Computed values

An interstitial C atom in t-HfO2 was studied in DD-RSH-CAM, where its nearest-neighbour C–O distance, charge state -2 equals 1.42 Å.

C on Cu's site in Cu2O in Pn-3m was studied in DD-RSH-CAM (remark: this charge state isn't settled), where its nearest-neighbour C–O distance, charge state -1 equals 1.20 Å and its C displacement from the ideal lattice site, charge state -1 equals 0.51 Å.